First-principles data

Q: What does r2SCAN give for Mn3NiIr12 [P4/mmm]?
A: The calculated band gap Eg is 0.00 eV.

Task: estimate the r2SCAN result for Sc4Mg3Pt [P4/mmm].
Answer: formation energy per atom -0.37 eV/atom

Task: estimate the r2SCAN+U+rVV10 result for Re2CoO8 [P-3m1].
Answer: mean Co spin magnetic moment including the spin polarization it induces 3 Bohr magnetons

Task: estimate the HSE06 result for Rb4P2S6 [P21/c].
Answer: calculated band gap Eg 4.05 eV

Task: estimate the r2SCAN+U result for FePtSbO6 [P-31c].
Answer: electron effective mass in the ab plane 6.5 mₑ and conduction-band effective mass along c 8.7 mₑ

Task: estimate the r2SCAN result for PtIrMg2 [P4/mmm].
Answer: 11 component of the elastic stiffness tensor in Voigt notation 189 GPa, 12 component of the elastic stiffness tensor in Voigt notation 131 GPa, 13 component of the elastic stiffness tensor in Voigt notation 117 GPa, 33 component of the elastic stiffness tensor in Voigt notation 216 GPa, 44 component of the elastic stiffness tensor in Voigt notation 96.4 GPa and 66 component of the elastic stiffness tensor in Voigt notation 98.3 GPa

Q: What does r2SCAN+rVV10 give for SnCdCs2Cl6 [Fm-3m]?
A: The energy above hull (E_hull) is 12 meV/atom, the cohesive energy per atom is 3.20 eV/atom, the crystallographic density Dx is 3.80 g/cc and the DFT+SOC formation energy is -1.778 eV/atom.

Task: estimate the r2SCAN result for NiIrSn2 [Pnnm].
Answer: average atomic basin volume of nickel from Bader analysis 14.1 Å3, average atomic basin volume of iridium from Bader analysis 22.0 Å3 and average atomic basin volume of tin from Bader analysis 18.8 Å3

Q: What does r2SCAN give for ordered RhGa0.8Al0.2 [P4/mmm]?
A: The N(EF) is 0.27 per eV per atom.

Q: What does r2SCAN give for Bi2CrHf6 [P-62m]?
A: The ρλ product along the least favorable axis is 63.3 ×10⁻¹⁶ Ω m² and the degree of spin polarization of the current is 45 %.

Task: estimate the r2SCAN result for GaNaRb2O3 [C2/m].
Answer: formation energy per atom -1.75 eV/atom

Task: estimate the r2SCAN result for Ir3LaSi2 [P6/mmm].
Answer: 400–700 nm absorption cross section per volume of a sphere in water in the small-particle limit 20 μm²/μm³ and 700–1350 nm absorption cross section per volume of a sphere in water in the small-particle limit 2.8 μm²/μm³

Q: What does r2SCAN+U shifted to the HSE06 gap give for LaTiO3 [R-3c]?
A: The ordinary refractive index at 589 nm is 2.42 and the refractive index nc at 589 nm is 2.56.

Task: estimate the r2SCAN result for PdNi2Sc6 [Immm].
Answer: N(EF) 0.88 per eV per atom

Task: estimate the r2SCAN shifted to the HSE06 gap result for In10SnS14 [Pm].
Answer: n(0) 2.76, electronic part of the relative permittivity (εel) 7.63, 589 nm refractive index 3.12, static electronic birefringence 0.068, double refraction for 589 nm light 0.141 and optical absorption edge at 1 μm⁻¹ (direct transitions only) 1.88 eV

Q: What does HSE06 give for RaNaBS3 [C2/m]?
A: The calculated band gap Eg is 3.41 eV.

Q: What does r2SCAN give for Ag6Y5Ba [Cmmm]?
A: The average atomic basin volume of barium from Bader analysis is 26.3 Å3, the average atomic basin volume of yttrium from Bader analysis is 17.9 Å3 and the average atomic basin volume of silver from Bader analysis is 31.1 Å3.

Task: estimate the r2SCAN result for GaCu2NiSc4 [R-3m] (remark: metallic, and in good metals electrons carry most of the heat).
Answer: B/G 2.22, longitudinal acoustic velocity 5.43 km/s, transverse sound velocity 2.88 km/s, mean sound velocity vm 3.22 km/s, Debye temperature (ΘD) 372 K and glass limit of κ_lat 0.94 W/m-K

Q: What does r2SCAN give for Sn4ZnV [P4/mcc]?
A: The plasma frequency ωp is 3.12 eV, the Fermi velocity vF (rms) is 3.97 ×10⁵ m/s, the product of electrical resistivity ρ and carrier mean free path λ is 22.2 ×10⁻¹⁶ Ω m², the smallest intraband plasma frequency is 2.84 eV, the max. plasma freq. is 3.61 eV and the product of resistivity and electron mean free path along the most favourable axis is 16.9 ×10⁻¹⁶ Ω m².

Q: What does r2SCAN give for AlInNb4C2 [P-6m2]?
A: The 11 component of the elastic stiffness tensor in Voigt notation is 313 GPa, the 12 component of the elastic stiffness tensor in Voigt notation is 86.0 GPa, the 13 component of the elastic stiffness tensor in Voigt notation is 122 GPa, the 33 component of the elastic stiffness tensor in Voigt notation is 297 GPa and the 44 component of the elastic stiffness tensor in Voigt notation is 127 GPa.

Task: estimate the r2SCAN+U+rVV10 result for WRb2Br5Cl [Fmm2].
Answer: Rb 4p electron count per atom (filled states) 6.0, DOS-weighted average of E − E_VBM over occupied Rb 4p states -9.56 eV, W 5d electron count per atom (filled states) 4.3, DOS-weighted average of E − E_VBM over occupied W 5d states -3.05 eV, Br 4p electron count per atom (filled states) 5.5 and DOS-weighted average of E − E_VBM over occupied Br 4p states -1.81 eV

Q: What does r2SCAN give for AlNiPt2 [P4/mmm]?
A: The ρλ product along the least favorable axis is 14.4 ×10⁻¹⁶ Ω m² and the degree of spin polarization of the current is 1 %.

Task: estimate the r2SCAN+rVV10 shifted to the HSE06 gap result for iridium(III) bromide [C2/m].
Answer: n(0) 2.37, electronic part of the relative permittivity (εel) 5.61, 589 nm refractive index 2.52, static electronic birefringence 0.178, double refraction for 589 nm light 0.222 and νd 9.8

Q: What does r2SCAN give for Cr2NdSi2 [I4/mmm]?
A: The Im ε_inter at ħω = 3 eV is 17 and the Im ε_inter at ħω = 5 eV is 7.8.